| Formula | Space group | System | Method | Result |
|---|---|---|---|---|
| Hf4C2AsSe | P-6m2 | -0.75% biaxial strain in the (0001) plane | r2SCAN | density of states within about 0.2 eV of the Fermi level 0.302 states/eV per atom; energy relative to the unstrained cell 1.937 meV/atom; mean in-plane stress, positive in tension -2.596 GPa |
| Nb6FePd intermetallic | Pm-3 | - | BEEF-vdW | density of states within about 0.2 eV of the Fermi level 0.865 states/eV per atom; shear modulus (Hill average) 77.40 GPa; Young's modulus (Hill average) 204.2 GPa; elastic constant C11 357.9 GPa; elastic constant C12 103.0 GPa; elastic constant C44 54.77 GPa |